Simulation summary

* 2% biaxially compressed free-standing ML 2H-WS2 containing one Mo_W defect: rev-vdW-DF2 (remark: not checked against measurements) formation energy when neutral (from bcc Mo and bcc W) -0.21 eV
* HCOO on Mo(110) with 1.7 preadsorbed (CH3)3CN per nm², 1.75 nm² cell: r2SCAN+rVV10//rev-vdW-DF2 (remark: the same calculation in rev-vdW-DF2 missed its lab check on clean surfaces; the clean surface's cell may differ in width) change in adsorption energy from the clean surface (positive if weaker) -0.14 eV
* rutile SnO2 in P42/mnm, interstitial Br, in the lowest form on its migration path: HSE06 (remark: a rival form or path lies close; not checked against measurements) relaxation volume (charge +1, Fermi level at the valence band top) 21.4 Å³, relaxation volume (charge +1, Fermi level at the conduction band bottom) 30.2 Å³
* unsupported 6-cation-layer (111) slab cleaved from ferroelectric o-Hf0.5Zr0.5O2 (Pca21), polar axis c, Hf and Zr in alternate planes, with 1 × (OH⁻ added on the positive face and H⁺ added on the negative face), doped with 1 La for Hf and 1 interstitial H per 45 Å² cell, dopants in the outermost cation layer at the polarization's positive face: r2SCAN+rVV10 (remark: this method missed its lab check) segregation energy from the film's middle (negative if favorable) -2.604 eV per La